First-principles data

TASK run on oxygen interstitial close to the amorphous SiO2/amorphous InGaZnO4 interface, 1.2 Å into the amorphous InGaZnO4 from interface 1, bonded to 1 In + 1 O at charge +2, bonded to 2 Ga + 1 In at charge -2 (remark: one site in one model; the glass itself may hold the carrier; the defect moves or rebonds away from this site; the same calculation in HSE06 missed its lab check) finished: +1/0 trap level above the valence band edge of amorphous InGaZnO4 = 0.47 eV
r²SCAN run on substitutional carbon (C_O) with additional fluorine near the a-Al2O3/a-InGaZnO4 heterointerface, d_int = 1.2 Å (in a-InGaZnO4, from interface #1) (remark: one site in one model; one charge is only metastable; the glass itself may hold the carrier; a nearby site is lower; a lower state of another sort isn't counted; includes a wider rearrangement of the stack; the same calculation in HSE06 missed its lab check) finished: +4/+3 trap level above the valence band edge of amorphous InGaZnO4 = -0.03 eV